DFT-r2SCAN gives monoclinic Na4AlGaF10 (space group C2/m) a formation energy referenced to the Immm phases of Na2AlF5 and Na2GaF5 of 0.058 meV atom⁻¹.